{"formula": "Ca₃GaAs₃", "sg": "#64", "xc": "r2SCAN+rVV10", "E_f [eV/atom]": -1.2}
{"formula": "Sc3Zr2Zn", "sg": "P4/mmm", "xc": "DFT (r2SCAN)", "E_f [eV/atom]": -0.1}
{"formula": "BaAsS₂", "sg": "#14", "xc": "hybrid DFT (HSE06)", "theoretical bandgap energy [eV]": 2.0}
{"formula": "CrPaTaO₆", "sg": "#15", "xc": "r2SCAN+U", "magnetic moment [Bohr magnetons per atom]": 0.4}
{"formula": "CsRbGeSe3", "sg": "C2/m", "xc": "r2SCAN+rVV10", "effective hole mass parallel to b [m_e]": 1.4, "mh* (2° from c*) [m_e]": 2.5, "hole effective mass at 2 degrees from the crystallographic a direction [m_e]": 4.9}
{"formula": "Mn₂TeSe₂", "sg": "#71", "xc": "DFT (r2SCAN)", "Mn 3d electron count per atom (filled states)": 5.3, "occupied Mn 3d band centre relative to EF [eV]": -3.54, "Te 5s electron count per atom (filled states)": 1.9, "occupied Te 5s band centre relative to EF [eV]": -11.05, "Te 5p electron count per atom (filled states)": 4.6, "occupied Te 5p band centre relative to EF [eV]": -2.44}
{"formula": "NaCu₂AsS₄", "sg": "#121", "xc": "r2SCAN shifted to the HSE06 gap", "theoretical absorption edge offset above Eg [eV]": 0.07, "lowest photon energy with direct absorption coefficient α_dir ≥ 10 μm⁻¹ [eV]": 2.31, "direct absorption coefficient at 589 nm [per μm]": 2.6, "limiting efficiency of a 0.5-micrometre-thick solar cell based on the direct absorption spectrum [%]": 21.3}
{"formula": "K₃InV₂O₈", "sg": "#164", "xc": "r2SCAN shifted to the HSE06 gap", "ordinary refractive index at 589 nm": 1.85, "refractive index nc at 589 nm": 1.93}